According to TASK, interstitial H in the near-interface region of the Al2O3/In0.5Ga0.5As(110) system (0.1 Å into the amorphous Al2O3 from interface 2, the lower (110) face of In0.5Ga0.5As against Al2O3, bonded to 1 As at charge +1, bonded to 1 As at charge -1) (remark: one site in one model; shallow levels aren't counted) has a preferred charge state in the p-type limit (Fermi level at the In0.5Ga0.5As VBM) of 1 e and a stable charge state for the Fermi level at the In0.5Ga0.5As conduction band minimum of -1 e.